{"compound": "w-AlN", "system": "V(Al)-Zr(Al) complex, charge 0, spin 1, about Cs symmetry, nucleus: Al with 4 N at 1.87 to 1.89 Å, 1.89 Å from the atom with the most spin, mean of 2 alike", "method": "r2SCAN on HSE06 geometries", "quadrupole coupling constant C_Q(²⁷Al) [MHz]": 3.79, "atomic spin population (Voronoi partitioning) [electrons]": 0.001}